DFT results

At the r2SCAN level, Fe3Ni5 (space group Cmmm, No. 65) shows a bulk modulus B_0 of 205 GPa.
According to PET-OMat-S (machine-learned potential), CoCu6Ni6Rh (space group Pm, No. 6) has a bulk modulus B_0 of 166 GPa.
According to r2SCAN, As3B4P (space group P-43m, No. 215) has a bulk modulus B_0 of 149 GPa.
According to PBEsol, Ag2Ca2CuNi7 (space group Pm, No. 6) has a bulk modulus B_0 of 133 GPa.